Calculated properties

Ti3Co7 (No. 12) by PBEsol -> calculated density 8.197 g/cm3, mean NN distance 2.429 Å, lattice parameter along the a axis 12.98 Å, cell length b 3.574 Å, c lattice constant 4.992 Å, β (conventional cell) 103.3 deg
MnFeCo2Ni (No. 42) by vdW-DF2 -> net spin moment 1.34 Bohr magnetons per atom
CdGa4Sb4Se (No. 160), (0001) plane strained biaxially by -1.6% by N12 -> energy difference ΔE with respect to the unstrained lattice 5.685 meV atom⁻¹, half-trace of the in-plane stress tensor (compression negative) -1.875 GPa
LiGaSTe (No. 9) by LAK -> average electron effective mass 0.57 m_0
Mo2Al3 (No. 139), (001) plane strained biaxially by -1.2% by PET-MAD-S 1.6 (machine-learned potential) -> energy difference ΔE with respect to the unstrained lattice 3.713 meV atom⁻¹, half-trace of the in-plane stress tensor (compression negative) -3.225 GPa
CrCl2 (No. 36) by B1WC (remark: not the ground state) -> calculated band gap 2.75 eV
VMoB2 (P-1) by GAM (remark: doubtful: it includes the strain energy of another functional's geometry) -> energy difference ΔE with respect to the Amm2 ordered configuration 20.23 meV atom⁻¹
NdScAs (No. 139) by r²SCAN (remark: doubtful: the cell isn't fully relaxed) -> net spin moment 1.66 Bohr magnetons per atom
Cr3Co (No. 223) by HSEsol (remark: doubtful) -> atomic volume 10.8 Å^3/atom
Ba2SrWO6 (C2/m) by HSE06 -> calculated band gap 4.31 eV
W2MnPtNi2 (No. 99), (100) plane strained biaxially by -0.8% by PBEsol -> net spin moment 0.00 Bohr magnetons per atom
In5GaN2As4 (No. 8), (010) plane strained biaxially by -1% by PBEsol -> atomic volume 22.3 Å^3/atom